* BaH₂ (barium hydride) in #62, barium-site lanthanum, on 1 of 8 sublattice sites: PBEsol+D3(BJ) calculated largest energy gap near the Fermi level 2.454 eV, calculated HOMO-LUMO gap 0.000 eV
* W₂Mo in #67, (110) surface, 3.8 Å slab: PBE (remark: doubtful: it includes the strain energy of another functional's geometry) surface energy σ 3.26 J/m²
* In₂Ga₄AlAuSb₈ in #8: PET-MAD-S 1.6 (machine-learned potential) incompressibility 50 GPa
* NiHfO₃ in #148: PBE incompressibility 160 GPa